RuRh3 (space group No. 44)
functional: PBE
ΔE_f: 0.0 eV per atom

Sn2S3Se (space group No. 6)
functional: PET-OMat-S+D3(BJ) (machine-learned potential)
ΔE_f: -0.5 eV per atom

AlFe2Si (space group No. 225)
functional: PET-OMat-S (machine-learned potential)
ΔE_f: -0.5 eV per atom

GeSi4C (space group No. 44)
functional: revPBE
remark: doubtful: it includes the strain energy of another functional's geometry
ΔE_f: 0.3 eV per atom

WSSe (space group No. 6)
functional: MACE-MPA-0 (machine-learned potential)
remark: doubtful: it includes the strain energy of another functional's geometry
ΔE_f: -0.6 eV per atom

Ni6Cu2AgIn3 (space group No. 187)
functional: LDA
remark: doubtful: it includes the strain energy of another functional's geometry
ΔE_f: 0.2 eV per atom

NbW2S4Se2 (space group No. 8)
functional: rev-vdW-DF2
remark: doubtful: it includes the strain energy of another functional's geometry
ΔE_f: -0.9 eV per atom

ScCu3In2O6 (space group No. 12)
functional: SevenNet-0 (machine-learned potential)
ΔE_f: -1.6 eV per atom